Simulation summary

We ran r2SCAN meta-GGA on Sr2CuNiCoFeN4 in P2 and found that its heat of formation is -0.36 eV per atom.